Calculated properties

## NASICON-type PbTi4(PO4)6, free carriers (electrons)
r2SCAN + spin-orbit coupling results
remark: The electrons are so heavy that they may hop rather than move in bands, which the calculation assumes
thermoelectric power (TEP) at 300 K with doping of 1e+18 per cubic centimetre: -801 μV/K
thermoelectric power (TEP) at 300 K with doping of 1e+19 per cubic centimetre: -603 μV/K
thermoelectric power (TEP) at 300 K with doping of 1e+20 per cubic centimetre: -405 μV/K
thermoelectric power (TEP) at 300 K with doping of 1e+21 per cubic centimetre: -209 μV/K